Computed values

r²SCAN molecular dynamics run on S/Mo(100) at a coverage of 1.3 atoms/nm², recoil ejection of Mo from the surface, Mo kicked along the outward surface normal with 7.485 eV, bonded by 9 Mo-Mo and 1 Mo-S bonds, 1.42 Å beneath the topmost atom, 0.79 nm² supercell, T = 0 K, single trajectory finished: restoring force on Mo at 14.84 fs = 3.73 eV/Å, restoring force on Mo at 28.18 fs = 2.93 eV/Å, restoring force on Mo at 46.5 fs = 2.18 eV/Å, restoring force on Mo at 67.99 fs = 1.79 eV/Å, restoring force on Mo at 93.04 fs = 1.42 eV/Å, restoring force on Mo at 122.77 fs = 1.00 eV/Å